Compound  Symmetry  System  Method  D(E) averaged from about 0.2 eV below to about 0.2 eV above EF [states/eV per atom]  E_strain [meV per atom]  ⟨σ∥⟩ (tension positive) [GPa]
CoB  Pnma  +1.6% biaxial strain in the (001) plane, other dimensions held  r2SCAN+rVV10  0.220  8.425  10.79